Simulation summary

Formula & Space group & System & Theory & Maximum atomic displacement in the host lattice [Å] \\
\hline
AgCa & Cmcm & neutral Ca interstitial (Ca_i), cell size N_atoms = 24 & PBE & 2.879 \\
Ga3LaPd2 & P6/mmm & neutral Ga interstitial (Ga_i), cell size N_atoms = 36 & PBEsol & 1.174 \\
ordered MoSe0.25Te1.75 & P3m1 & neutral H interstitial (H_i), cell size N_atoms = 36 & rev-vdW-DF2 & 0.068 \\
1T-niobium disulfide & - & neutral S interstitial (S_i), 27-atom supercell at +1% (0001) epitaxial strain & PBE+D3(BJ) & 0.378 \\
HfO8TiZr2 & Pm & neutral O monovacancy (VO) (site 4 of 8), cell size N_atoms = 24 & PBE & 0.227 \\
O4RuTi & P-42_1m & neutral O interstitial (O_i), cell size N_atoms = 24 & PBE & 0.496 \\
Al2Ru & P4/mmm & neutral Ru interstitial (Ru_i), cell size N_atoms = 24 & PBEsol & 0.047 \\
HfNW & P31m & neutral Hf interstitial (Hf_i), cell size N_atoms = 27 & LDA & 2.328 \\
ordered Mg0.5Zn0.5O & Cm & neutral Cu interstitial (Cu_i), cell size N_atoms = 32 & PBE & 0.652 \\
ordered Ge0.5Si0.5S2 & I-4 & neutral Si interstitial (Si_i), cell size N_atoms = 30 & PBE & 1.846 \\
TaSi3C2Ge2 & Pm & neutral Cu interstitial, 32-atom cell & PBE & 0.562 \\
zirconium triselenide & P2_1/m & neutral Se monovacancy (VSe) (site 2 of 3), cell size N_atoms = 32 & PBE+D3(BJ) & 1.098 \\
zinc-blende CdSe & F-43m & neutral Cd interstitial, 32-atom cell & PBE & 0.208 \\
Ba5Si3 & P4/ncc & neutral N interstitial, 32-atom cell & r2SCAN & 0.493 \\
As2EuIn2 & P6_3/mmc & neutral In interstitial (In_i), cell size N_atoms = 30 & PBEsol & 1.870 \\
Al2Li3Pd3 & Pmm2 & neutral O interstitial (O_i), cell size N_atoms = 32 & PBE & 0.270 \\